Simulation summary

At the ωB97X-D3(BJ) level, gaseous As(OH)⁻ (doublet, anion of: hydroxoarsenic) shows a Hirshfeld charge of the arsenic atom of -0.70 e, a Hirshfeld partial charge of the OH fragment of -0.29 e, a Hirshfeld spin population ρ_spin(As) of 0.90 and a Hirshfeld fragment spin population ρ_spin of the hydroxo ligand of 0.10.

According to ωB97X-D3(BJ), gaseous AsCl2(OEt)⁺ (doublet, cation of: dichloro(ethoxy)arsine) (remark: the ion is at best metastable) has a Hirshfeld charge of the arsenic atom of 0.63 e, an algebraically smallest Hirshfeld charge of an individual chlorine atom of 0.10 e, a most positive stockholder (Hirshfeld) charge of any Cl atom of 0.11 e, a q_Hirshfeld(OEt) of 0.16 e, a Hirshfeld spin population ρ_spin(As) of 0.43 and a minimum stockholder (Hirshfeld) spin population at an individual Cl atom of 0.16.

At the ωB97X-D3(BJ) level, gaseous AsS⁺ (singlet, cation of: arsenic monosulfide) shows a Hirshfeld charge of the arsenic atom of 0.74 e and a Hirshfeld charge of the sulfur atom of 0.26 e.

At the ωB97X-D3(BJ) level, gaseous AsFBr2 (name: dibromofluoroarsine) shows a Hirshfeld charge of the arsenic atom of 0.39 e, a Hirshfeld charge of the fluorine atom of -0.19 e and a q_Hirshfeld per Br atom of -0.10 e.

According to ωB97X-D3(BJ), gaseous AsO(OH)⁺ (doublet, cation of: hydroxooxoarsenic) has a Hirshfeld charge of the arsenic atom of 0.91 e, a Hirshfeld partial charge on the terminal oxygen bound to the central arsenic of -0.01 e, a Hirshfeld partial charge of the OH fragment of 0.10 e, a Hirshfeld spin population ρ_spin(As) of 0.04, a net Hirshfeld spin population at the lone O ligand of the central As of 0.90 and a Hirshfeld fragment spin population ρ_spin of the hydroxo ligand of 0.07.

At the ωB97X-D3(BJ) level, gaseous AsF2⁺ (singlet, cation of: arsenic difluoride) shows a Hirshfeld charge of the arsenic atom of 1.09 e and a q_Hirshfeld per F atom of -0.04 e.

According to ωB97X-D3(BJ), gaseous AsF2 (name: arsenic difluoride) has a Hirshfeld charge of the arsenic atom of 0.40 e, a q_Hirshfeld per F atom of -0.20 e, a Hirshfeld spin population ρ_spin(As) of 0.85 and a Hirshfeld spin population on each F atom of 0.07.

According to ωB97X-D3(BJ), gaseous As(OEt)2⁺ (singlet, cation of: diethoxoarsenic) has a Hirshfeld charge of the arsenic atom of 0.74 e, a least positive Hirshfeld charge on one ethoxo ligand of 0.12 e and a most positive Hirshfeld charge on one ethoxo ligand of 0.14 e.

At the ωB97X-D3(BJ) level, gaseous AsH2(SH) (name: (sulfanyl)arsine) shows a Hirshfeld charge of the arsenic atom of 0.12 e, a Hirshfeld net atomic charge of each hydrogen atom bonded only to the central arsenic atom of -0.01 e and a Hirshfeld charge on the SH ligand of -0.09 e.

According to ωB97X-D3(BJ), gaseous AsO2I⁻ (doublet, anion of: iododioxoarsenic) has a Hirshfeld charge of the arsenic atom of 0.29 e, a q_Hirshfeld per O atom of -0.47 e, a Hirshfeld charge of the iodine atom of -0.34 e, a Hirshfeld spin population ρ_spin(As) of 0.34, a Hirshfeld spin population on each O atom of 0.21 and a Hirshfeld spin population ρ_spin(I) of 0.23.

According to ωB97X-D3(BJ), gaseous AsF⁺ (doublet, cation of: arsenic monofluoride) has a Hirshfeld charge of the arsenic atom of 1.03 e, a Hirshfeld charge of the fluorine atom of -0.03 e, a Hirshfeld spin population ρ_spin(As) of 0.91 and a Hirshfeld spin population ρ_spin(F) of 0.09.

At the ωB97X-D3(BJ) level, gaseous AsCl2(NCO)⁺ (doublet, cation of: dichloro(isocyanato)arsine) shows a Hirshfeld charge of the arsenic atom of 0.64 e, an algebraically smallest Hirshfeld charge of an individual chlorine atom of 0.11 e, a most positive stockholder (Hirshfeld) charge of any Cl atom of 0.13 e, a Hirshfeld charge on the isocyanato ligand of 0.12 e, a Hirshfeld spin population ρ_spin(As) of 0.45 and a Hirshfeld spin population on each Cl atom of 0.17.

At the ωB97X-D3(BJ) level, gaseous AsH2(OMe) (name: methoxyarsine) shows a Hirshfeld charge of the arsenic atom of 0.23 e, a Hirshfeld net atomic charge of each hydrogen atom bonded only to the central arsenic atom of -0.03 e and a Hirshfeld charge on the methoxy ligand of -0.17 e.

At the ωB97X-D3(BJ) level, gaseous AsOBr3⁻ (doublet, anion of: tribromooxoarsenic) shows a Hirshfeld charge of the arsenic atom of 0.33 e, a Hirshfeld charge of the oxygen atom of -0.45 e, a q_Hirshfeld per Br atom of -0.30 e, a Hirshfeld spin population ρ_spin(As) of 0.21, a Hirshfeld spin population ρ_spin(O) of 0.03 and a Hirshfeld spin population on each Br atom of 0.26.

According to ωB97X-D3(BJ), gaseous AsMe2(NCO)⁻ (doublet, in loosely held pieces, anion of: (isocyanato)dimethylarsine) has a Hirshfeld charge of the arsenic atom of 0.05 e and a Hirshfeld spin population ρ_spin(As) of 0.80.

At the ωB97X-D3(BJ) level, gaseous AsH2 (name: arsenic dihydride) shows a Hirshfeld charge of the arsenic atom of 0.05 e, a q_Hirshfeld per H atom of -0.02 e, a Hirshfeld spin population ρ_spin(As) of 0.95 and a Hirshfeld spin population on each H atom of 0.03.

At the ωB97X-D3(BJ) level, gaseous AsMe2 (name: dimethylarsenic) shows a Hirshfeld charge of the arsenic atom of 0.12 e, a stockholder (Hirshfeld) charge on each methyl ligand of -0.06 e, a Hirshfeld spin population ρ_spin(As) of 0.85 and a Hirshfeld spin population of each methyl group bound to the central atom of 0.07.

According to ωB97X-D3(BJ), gaseous AsClBr (name: bromochloroarsenic) has a Hirshfeld charge of the arsenic atom of 0.23 e, a Hirshfeld charge of the chlorine atom of -0.13 e, a Hirshfeld charge of the bromine atom of -0.10 e, a Hirshfeld spin population ρ_spin(As) of 0.79, a Hirshfeld spin population ρ_spin(Cl) of 0.10 and a Hirshfeld spin population ρ_spin(Br) of 0.11.

According to ωB97X-D3(BJ), gaseous AsCl2(OtBu)⁻ (doublet, anion of: (tert-butoxy)dichloroarsine) has a Hirshfeld charge of the arsenic atom of 0.21 e, a q_Hirshfeld per Cl atom of -0.46 e, a Hirshfeld charge q(OtBu) of -0.30 e, a Hirshfeld spin population ρ_spin(As) of 0.77, a Hirshfeld spin population on each Cl atom of 0.06 and a Hirshfeld α − β electron population of the tBuO ligand of 0.11.

At the ωB97X-D3(BJ) level, gaseous AsH2I⁺ (doublet, cation of: iodoarsine) (remark: the ion may have a lower form) shows a Hirshfeld charge of the arsenic atom of 0.45 e, a q_Hirshfeld per H atom of 0.09 e, a Hirshfeld charge of the iodine atom of 0.37 e, a Hirshfeld spin population ρ_spin(As) of 0.54, a Hirshfeld spin population on each H atom of 0.05 and a Hirshfeld spin population ρ_spin(I) of 0.37.

According to ωB97X-D3(BJ), gaseous AsO2I⁺ (doublet, cation of: iododioxoarsenic) has a Hirshfeld charge of the arsenic atom of 0.75 e, an algebraically smallest Hirshfeld charge of an individual oxygen atom of -0.20 e, a most positive stockholder (Hirshfeld) charge of any O atom of 0.00 e, a Hirshfeld charge of the iodine atom of 0.45 e, a Hirshfeld spin population ρ_spin(As) of 0.03 and a minimum stockholder (Hirshfeld) spin population at an individual O atom of 0.01.

At the ωB97X-D3(BJ) level, gaseous AsH2Br⁻ (doublet, anion of: bromoarsine) shows a Hirshfeld charge of the arsenic atom of -0.20 e, a q_Hirshfeld per H atom of -0.06 e, a Hirshfeld charge of the bromine atom of -0.69 e, a Hirshfeld spin population ρ_spin(As) of 0.74, a Hirshfeld spin population on each H atom of 0.02 and a Hirshfeld spin population ρ_spin(Br) of 0.22.

According to ωB97X-D3(BJ), gaseous AsH(OMe)⁺ (singlet, cation of: hydrido(methoxo)arsenic) has a Hirshfeld charge of the arsenic atom of 0.79 e, a Hirshfeld partial charge on the terminal hydrogen bound to the central arsenic of 0.04 e and a Hirshfeld charge on the methoxy ligand of 0.17 e.

At the ωB97X-D3(BJ) level, gaseous AsEt⁺ (doublet, cation of: ethylarsenic) shows a Hirshfeld charge of the arsenic atom of 0.74 e, a sum of Hirshfeld atomic charges over the CH2CH3 ligand of 0.26 e, a Hirshfeld spin population ρ_spin(As) of 0.90 and a Hirshfeld-integrated spin density on the ethyl moiety of 0.10.